* otherwise hydrogen-covered silicon (110) face, band of the wag of SbH2 bonded to Si (mixed with the motion of the slab's own bonds; one mode per cell) at the reacting site after the step SbH3(g) → SbH2* + H* (at two bonded surface atoms (bare Si and bare Si)), 1.3 nm² supercell: DFT (PBEsol) (remark: not checked against measurements; the product may have lower forms) infrared intensity (per cell, field normal to the surface) 3.7 km/mol
* α-cristobalite SiO2(101) with 4.9 single silanols per nm², band of the O-C stretch of CH3 bonded to O (mixed with the skeletal bend at Si bonded to C and three O; 2 modes per cell) at the reacting site after the step O-H* + Si(nPr)(OMe)3 → O-Si(nPr)(OMe)2* + MeOH, 1.6 nm² cell: DFT (PBEsol) (remark: not checked against measurements; the product may have lower forms) infrared intensity (per cell, field normal to the surface) 180 km/mol